## aqueous Si-Cl hydrolysis on post-halogen-etch Si (SiH(SiH$_3$)$_2$-Cl cluster) with H$_3$O⁺ as the acid, reactants plus 3 explicit H2O, etchant conc. 1 M, direct non-adduct route
r2SCAN-D4/SMD//B3LYP-D4 results
remark: this method missed its lab check; probably too high, as the hydronium must stay beside the bond
Gibbs energy barrier at 25 °C (largest rise from the reactants or any minimum reached first): 105.4 kJ/mol
log10 of the Eyring rate per bond in s⁻¹ (25 °C, 1 mol/L of etchant): -5.7

## aqueous cleavage of the Si-O bond of Si(OH)3-OH by H2O2 (keeping its O-O bond), with 3 extra explicit water molecules and 1 M etchant, via an associative route
PBE0-D3(BJ)/SMD//B3LYP-D4 results
remark: this method missed its lab check
Gibbs energy barrier at 25 °C (largest rise from the reactants or any minimum reached first): 72.1 kJ/mol
log10 of the Eyring rate per bond in s⁻¹ (25 °C, 1 mol/L of etchant): 0.2

## Ge–F bond cleavage in [GeF$_4$-F]⁻ by OH⁻ in aqueous solution, with 3 extra explicit water molecules and 1 M etchant, via an associative route
r2SCAN-D4/SMD//B3LYP-D4 results
remark: this method missed its lab check; continuum solvation is poor at so high a charge
Gibbs energy barrier at 25 °C (largest rise from the reactants or any minimum reached first): 58.8 kJ/mol
log10 of the Eyring rate per bond in s⁻¹ (25 °C, 1 mol/L of etchant): 2.5

## aqueous-phase H$_2$O$_2$ oxidation of the Ge-H bond in the GeH(GeH$_3$)F-H cluster model of Ge, 1 M etchant plus 3 more explicit water molecules, one-step oxidation channel, not the lowest channel identified
r2SCAN-D4/SMD//B3LYP-D4 results
remark: this method missed its lab check; ωB97M-V's barriers for Ge and SiGe are far above those from measured etch rates
Gibbs energy barrier at 25 °C (largest rise from the reactants or any minimum reached first): 92.7 kJ/mol

## NH$_2$OH-induced W-O bond rupture in the WO$_2$(OH)-OWO$_2$OH cluster model of WO$_3$ in aqueous media with the reagent's O as the donor atom, microsolvated by 3 extra waters, 1 mol/L etchant, metal binds the entering ligand first
ωB97M-V/C-PCM//B3LYP-D4 results
remark: this method missed its lab check; rough, as its top isn't a saddle; B3LYP-D4 and ωB97M-V disagree, so the saddle may be misplaced; the metal has fewer neighbors than in many solids, so may react far more easily than its film; the metal may hold too few waters; ωB97M-V's barriers on metals are below measured ones; forms with a further bridge, which can be much lower, were left out
Gibbs energy barrier at 25 °C (largest rise from the reactants or any minimum reached first): 103.1 kJ/mol
log10 of the Eyring rate per bond in s⁻¹ (25 °C, 1 mol/L of etchant): -5.3

## the aqueous cleavage of the Si-C bond of Si(CH2SiH3)2F-CH2SiH3 (a cluster model of SiC or SiCO) by OH⁻, 3 further explicit waters, etchant at 1 mol/L, associative path
PBE0-D3(BJ)/SMD//B3LYP-D4 results
remark: this method missed its lab check
Gibbs energy barrier at 25 °C (largest rise from the reactants or any minimum reached first): 108.6 kJ/mol
log10 of the Eyring rate per bond in s⁻¹ (25 °C, 1 mol/L of etchant): -6.2

## aqueous cleavage of the Sn-O bond of Sn(OH)3-OZn(OH)(H2O)2 (a cluster model of an oxide of In, Ga, Zn or Sn, such as IGZO or ITO) by HCl, 3 additional H2O treated explicitly, pre-associated etchant at 1 mol dm⁻³, initial addition of the new group to the metal as an alternative to the lowest route found
LC-ωPBE-D3(BJ)/SMD//B3LYP-D4 results
remark: this method missed its lab check; the metal has fewer neighbors than in many solids, so may react far more easily than its film; the metal may hold too few waters; ωB97M-V's barriers on metals are below measured ones; forms with a further bridge, which can be much lower, were left out
Gibbs energy barrier at 25 °C (largest rise from the reactants or any minimum reached first): 56.2 kJ/mol

## the aqueous cleavage of the Si-O bond of Si(CH3)3-OSi(OH)3 (a cluster model of a silylated oxide or low-k film) by F⁻ with NH4⁺, 3 further explicit waters, etchant at 1 mol/L, its parts already together, associative path
ωB97M-V/SMD//B3LYP-D4 results
remark: this method missed its lab check
Gibbs energy barrier at 25 °C (largest rise from the reactants or any minimum reached first): 85.8 kJ/mol
log10 of the Eyring rate per bond in s⁻¹ (25 °C, 1 mol/L of preassociated etchant): -2.2

## wet-chemical scission of the organosilicate low-k model compound SiF$_3$–CH$_3$ at its Si–C bond by F⁻ plus NH$_4$⁺ in aqueous medium, extra explicit H2O: 3, etchant: 1 mol/L, preassociated, mechanism: associative, path: alternative to lowest found
ωB97M-V/SMD//B3LYP-D4 results
remark: this method missed its lab check
Gibbs energy barrier at 25 °C (largest rise from the reactants or any minimum reached first): 131.6 kJ/mol

## Ge-H bond scission by NH$_3$ in GeH(GeH$_3$)$_2$-H (a Ge model cluster) in water, reactants plus 3 explicit H2O, etchant conc. 1 M, direct non-adduct route
ωB97M-V/C-PCM//B3LYP-D4 results
remark: this method missed its lab check; ωB97M-V's barriers for Ge and SiGe are far above those from measured etch rates
Gibbs energy barrier at 25 °C (largest rise from the reactants or any minimum reached first): 192.3 kJ/mol
log10 of the Eyring rate per bond in s⁻¹ (25 °C, 1 mol/L of etchant): -20.9

## aqueous cleavage of the Si-B bond of SiH2(OH)-BH3⁻ (a cluster model of boron-doped silicon) by HF2⁻, reactants plus 3 explicit H2O, etchant conc. 1 M, direct non-adduct route
LC-ωPBE-D3(BJ)/SMD//B3LYP-D4 results
remark: this method missed its lab check; continuum solvation is poor at so high a charge
Gibbs energy barrier at 25 °C (largest rise from the reactants or any minimum reached first): 113.7 kJ/mol
log10 of the Eyring rate per bond in s⁻¹ (25 °C, 1 mol/L of etchant): -7.1

## acid hydrolysis of the Si–N bond in the silicon nitride cluster model SiF$_3$-NH$_2$ by H$_3$O⁺ in aqueous solution, with 3 extra explicit water molecules and 1 M etchant, via an associative route
ωB97M-V/C-PCM//B3LYP-D4 results
remark: this method missed its lab check; probably too high, as the hydronium must stay beside the bond; ωB97M-V's Si-N barriers are far below those from measured etch rates
Gibbs energy barrier at 25 °C (largest rise from the reactants or any minimum reached first, even off the path): 72.1 kJ/mol
log10 of the Eyring rate per bond in s⁻¹ (25 °C, 1 mol/L of etchant): 0.2

## F⁻-induced Hf–O bond scission in the HfO$_2$ model cluster Hf(OH)$_3$-OHf(OH)$_3$ in water, no further explicit waters, etchant at 1 mol/L, an alternative to the lowest path found, a path on which the metal first binds the new group
PBE0-D3(BJ)/SMD//B3LYP-D4 results
remark: this method missed its lab check; the metal has fewer neighbors than in many solids, so may react far more easily than its film; the metal may hold too few waters; with so few waters the separated reactants lie too high, so the etchant seems too reactive; ωB97M-V's barriers on metals are below measured ones; forms with a further bridge, which can be much lower, were left out
Gibbs energy barrier at 25 °C (largest rise from the reactants or any minimum reached first): 103.8 kJ/mol

## breaking of the silicon-silicon bond in Si(SiH$_3$)F$_2$-SiH$_3$ (a molecular model of silicon) by HF under aqueous conditions, no further explicit waters, etchant at 1 mol/L, direct path with no adduct
ωB97M-V/C-PCM//B3LYP-D4 results
remark: this method missed its lab check
Gibbs energy barrier at 25 °C (largest rise from the reactants or any minimum reached first): 166.2 kJ/mol
log10 of the Eyring rate per bond in s⁻¹ (25 °C, 1 mol/L of etchant): -16.3

## reaction of GeH$_3$-OH with HCl in water that breaks the Ge-O bond, microsolvated by 3 additional H2O, c(preassociated etchant) = 1 mol/L, associative path
LC-ωPBE-D3(BJ)/SMD//B3LYP-D4 results
remark: this method missed its lab check
Gibbs energy barrier at 25 °C (largest rise from the reactants or any minimum reached first): 26.4 kJ/mol
log10 of the Eyring rate per bond in s⁻¹ (25 °C, 1 mol/L of preassociated etchant): 8.2

## Si–O bond cleavage in the silicon oxynitride cluster model Si(NHSiH$_3$)$_2$(OH)-OSiH$_3$ by F⁻ in aqueous solution, with 3 extra explicit water molecules and 1 M etchant, via an associative route
PBE0-D3(BJ)/SMD//B3LYP-D4 results
remark: this method missed its lab check
Gibbs energy barrier at 25 °C (largest rise from the reactants or any minimum reached first): 70.9 kJ/mol
log10 of the Eyring rate per bond in s⁻¹ (25 °C, 1 mol/L of etchant): 0.4

## aqueous oxidation of the Si-H bond of Si(OSiH3)3-H (a cluster model of silicon's native oxide) by H2O2 with HF, 3 extra waters included explicitly, relative to the preassociated etchant at 1 M, multistep oxidation path
PBE0-D3(BJ)/SMD//B3LYP-D4 results
remark: this method missed its lab check
Gibbs energy barrier at 25 °C (largest rise from the reactants or any minimum reached first): 103.0 kJ/mol
log10 of the Eyring rate per bond in s⁻¹ (25 °C, 1 mol/L of preassociated etchant): -5.3

## the aqueous cleavage of the Si-Si bond of SiH(OH)-SiH2 in the ring SiH(OH)(SiH2)3 (a cluster model of amorphous silicon) by F⁻, 3 further explicit waters, etchant at 1 mol/L, associative path
ωB97M-V/SMD//B3LYP-D4 results
remark: this method missed its lab check
Gibbs energy barrier at 25 °C (largest rise from the reactants or any minimum reached first): 34.3 kJ/mol
log10 of the Eyring rate per bond in s⁻¹ (25 °C, 1 mol/L of etchant): 6.8
log10 of the second-order Eyring rate constant per bond in L mol⁻¹ s⁻¹ (25 °C, dilute limit): 6.8

## H$_3$PO$_4$-mediated Si–N bond breaking with H$_3$O⁺ participation in the SiF$_3$-NHSiH$_3$ cluster model of SiN_x in aqueous media, extra explicit H2O: 3, etchant: 1 mol/L, preassociated, mechanism: associative, path: alternative to lowest found
LC-ωPBE-D3(BJ)/SMD//B3LYP-D4 results
remark: this method missed its lab check; ωB97M-V's Si-N barriers are far below those from measured etch rates
Gibbs energy barrier at 25 °C (largest rise from the reactants or any minimum reached first): 65.7 kJ/mol

## W-O bond breaking by H$_2$O$_2$(aq), without O-O scission, in WO$_3$ modeled as a WO$_2$(OH)-OWO$_2$OH cluster, microsolvated by 3 extra waters, 1 mol/L etchant, metal binds the entering ligand first
PBE0-D3(BJ)/SMD//B3LYP-D4 results
remark: this method missed its lab check; a lower path may exist; the metal has fewer neighbors than in many solids, so may react far more easily than its film; the metal may hold too few waters; ωB97M-V's barriers on metals are below measured ones; forms with a further bridge, which can be much lower, were left out
Gibbs energy barrier at 25 °C (largest rise from the reactants or any minimum reached first): 51.5 kJ/mol
log10 of the Eyring rate per bond in s⁻¹ (25 °C, 1 mol/L of etchant): 3.8

## the aqueous oxidation of the Si-H bond of SiH2(GeH3)-H (a cluster model of SiGe) by peracetic acid, 3 further explicit waters, etchant at 1 mol/L, an alternative to the lowest path found, one-step oxidation
LC-ωPBE-D3(BJ)/SMD//B3LYP-D4 results
remark: this method missed its lab check
Gibbs energy barrier at 25 °C (largest rise from the reactants or any minimum reached first): 170.6 kJ/mol

## the aqueous cleavage of the Si-C bond of Si(OH)3-CH2SiH3 (a cluster model of SiC or SiCO) by HF, 3 further explicit waters, etchant at 1 mol/L, dissociative path
ωB97M-V/C-PCM//B3LYP-D4 results
remark: this method missed its lab check
Gibbs energy barrier at 25 °C (largest rise from the reactants or any minimum reached first): 162.3 kJ/mol
log10 of the Eyring rate per bond in s⁻¹ (25 °C, 1 mol/L of etchant): -15.6

## the aqueous cleavage of the In-As bond of In(OH)2(H2O)-AsH2 (a cluster model of InAs) by HF, 3 further explicit waters, etchant at 1 mol/L, a path on which the metal first binds the new group
DLPNO-CCSD(T)/CBS//B3LYP-D4 plus ωB97M-V/SMD solvation results
remark: this method missed its lab check; the metal has fewer neighbors than in many solids, so may react far more easily than its film; the metal may hold too few waters; ωB97M-V's barriers on metals are below measured ones
Gibbs energy barrier at 25 °C (largest rise from the reactants or any minimum reached first, even off the path): 106.0 kJ/mol
log10 of the Eyring rate per bond in s⁻¹ (25 °C, 1 mol/L of etchant): -5.8

## aqueous cleavage of the Si-Si bond of Si(OSiH3)(SiH3)2-SiH3 (a cluster model of silicon under its native oxide) by HF, with 3 extra explicit water molecules and 1 M etchant, via an associative route
LC-ωPBE-D3(BJ)/SMD//B3LYP-D4 results
remark: this method missed its lab check
Gibbs energy barrier at 25 °C (largest rise from the reactants or any minimum reached first): 111.2 kJ/mol
log10 of the Eyring rate per bond in s⁻¹ (25 °C, 1 mol/L of etchant): -6.7

## F⁻-induced Ge–O bond scission in the GeO$_2$ model cluster Ge(OH)$_2$F-OGe(OH)$_3$ in water, with 3 extra explicit water molecules and 1 M etchant, via an associative route
LC-ωPBE-D3(BJ)/SMD//B3LYP-D4 results
remark: this method missed its lab check
Gibbs energy barrier at 25 °C (largest rise from the reactants or any minimum reached first): 50.8 kJ/mol
log10 of the Eyring rate per bond in s⁻¹ (25 °C, 1 mol/L of etchant): 3.9

## the aqueous cleavage of the Si-N bond of SiF3-NHSiH3 (a cluster model of silicon nitride) by water (helped by NH3), 3 further explicit waters, etchant at 1 mol/L, associative path
ωB97M-V/C-PCM//B3LYP-D4 results
remark: this method missed its lab check; ωB97M-V's Si-N barriers are far below those from measured etch rates
Gibbs energy barrier at 25 °C (largest rise from the reactants or any minimum reached first): 33.3 kJ/mol
log10 of the Eyring rate per bond in s⁻¹ (25 °C, 1 mol/L of etchant): 7.0

## OH⁻-induced splitting of Si(OSiH$_3$)$_2$(OH)-OSiH$_3$ (SiO$_2$ model cluster) at its Si–O bond under aqueous conditions, with 3 extra explicit water molecules and 1 M etchant, via an associative route
ωB97M-V/C-PCM//B3LYP-D4 results
remark: this method missed its lab check
Gibbs energy barrier at 25 °C (largest rise from the reactants or any minimum reached first): 63.9 kJ/mol
log10 of the Eyring rate per bond in s⁻¹ (25 °C, 1 mol/L of etchant): 1.6

## the aqueous cleavage of the Ge-H bond of GeH(GeH3)2-H (a cluster model of germanium) by HO2⁻ (keeping its O-O bond), 3 further explicit waters, etchant at 1 mol/L, an alternative to the lowest path found, direct path with no adduct
ωB97M-V/C-PCM//B3LYP-D4 results
remark: this method missed its lab check; ωB97M-V's barriers for Ge and SiGe are far above those from measured etch rates
Gibbs energy barrier at 25 °C (largest rise from the reactants or any minimum reached first): 129.1 kJ/mol

## the aqueous cleavage of the Si-Ge bond of Si(OSiH3)(GeH3)2-GeH3 (a cluster model of SiGe under its native oxide) by water, 3 further explicit waters, in pure water, direct path with no adduct
r2SCAN-D4/SMD//B3LYP-D4 results
remark: this method missed its lab check; ωB97M-V's barriers for Ge and SiGe are far above those from measured etch rates
Gibbs energy barrier at 25 °C (largest rise from the reactants or any minimum reached first): 78.8 kJ/mol
log10 of the Eyring rate per bond in s⁻¹ (25 °C, in pure water): -1.0

## Si-O bond breaking by HF$_2$⁻ in the water-solvated Si(CH$_3$)$_2$F-OSiH$_3$ cluster model of a low-permittivity organosilicate, with 3 extra explicit water molecules and 1 M etchant, via an associative route
r2SCAN-D4/SMD//B3LYP-D4 results
remark: this method missed its lab check
Gibbs energy barrier at 25 °C (largest rise from the reactants or any minimum reached first): 57.4 kJ/mol
log10 of the Eyring rate per bond in s⁻¹ (25 °C, 1 mol/L of etchant): 2.7

## cleavage of the Al–O bond by HBr in water for the Al(OH)$_2$(H$_2$O)-OAl(OH)$_2$(H$_2$O) cluster model of Al$_2$O$_3$, with 3 extra waters treated explicitly, 1 mol L⁻¹ preassembled etchant, direct pathway involving no adduct
ωB97M-V/C-PCM//B3LYP-D4 results
remark: this method missed its lab check; the metal has fewer neighbors than in many solids, so may react far more easily than its film; the metal may hold too few waters; ωB97M-V's barriers on metals are below measured ones; forms with a further bridge, which can be much lower, were left out
Gibbs energy barrier at 25 °C (largest rise from the reactants or any minimum reached first): 51.2 kJ/mol
log10 of the Eyring rate per bond in s⁻¹ (25 °C, 1 mol/L of preassociated etchant): 3.8

## cleavage of the In–O bond by NH$_3$ in water for the In(OH)$_2$(H$_2$O)-OIn(OH)$_2$(H$_2$O) cluster model of In$_2$O$_3$, microsolvated by 3 extra waters, 1 mol/L etchant, metal binds the entering ligand first
ωB97M-V/C-PCM//B3LYP-D4 results
remark: this method missed its lab check; the metal has fewer neighbors than in many solids, so may react far more easily than its film; the metal may hold too few waters; ωB97M-V's barriers on metals are below measured ones; forms with a further bridge, which can be much lower, were left out
Gibbs energy barrier at 25 °C (largest rise from the reactants or any minimum reached first): 47.8 kJ/mol
log10 of the Eyring rate per bond in s⁻¹ (25 °C, 1 mol/L of etchant): 4.4